Simulation summary

host O atom near the interface of a-HfO₂ on a-InGaZn₄O₇ (4.0 Å into the amorphous InGaZn4O7 from interface 2, total charge +1, reaction: O-H → H on another O, sought towards the channel's middle) was studied in r2SCAN (remark: one path at one site in one model; only H's modes are counted; not checked against measurements), where its change in forward barrier height due to zero-point energy, for hydrogen equals -0.144 eV, its zero-point vibrational energy (ZPVE) correction to the forward barrier height, deuterium case equals -0.102 eV, its ΔZPE of the reverse barrier with hydrogen equals -0.139 eV, its ΔZPE‡_rev (D) equals -0.098 eV, its change in reaction energy due to zero-point energy, for hydrogen equals -0.005 eV and its zero-point energy contribution to ΔE of reaction, with deuterium equals -0.003 eV.
Within r²SCAN+rVV10, the reaction CH3O3S* + H2 → MeSO3H + H* at a full inhibitor layer of methanesulfonic acid (bound by MeSO3H + NH2* → CH3SO3* + NH3; 3.4 per nm²) on amorphous Si₃N₄ with surface densities of 4.3 NH₂ and 4.3 NH per nm² (1.16 nm² cell) (remark: its edge-sharing tetrahedra may be unusually reactive; one patch of a glass that a learned potential made; the slab has a lower form) is found to have a length of the new H-Si bond in the product of 1.48 Å.
Within PBEsol, Sc₃Ni₄Si₄ [#71] (r2SCAN structure, axes a < b < c) is found to have a v_F (Fermi-surface average) of 3.24 ×10⁵ m/s.
The reaction PH3(g) → PH2* + H* (dissociative adsorption) at the two atoms of one dimer (bare Si and bare Si) on adsorbate-free Si(001)-(2×1) with one Ga atom immediately below the reaction site (2.36 nm² cell) was studied in transition-state theory on RPBE//r²SCAN+rVV10 (remark: r2SCAN+rVV10 missed its lab check on barriers; the adsorbed state is at another site), where its log10 of the rate constant in s⁻¹ from the adsorbed state at 400 °C equals 7.9, its log10 of the rate constant in s⁻¹ from the adsorbed state at 600 °C equals 8.9, its log10 of the rate constant in s⁻¹ from the adsorbed state at 800 °C equals 9.6 and its log10 of the rate constant in s⁻¹ from the adsorbed state at 1000 °C equals 10.1.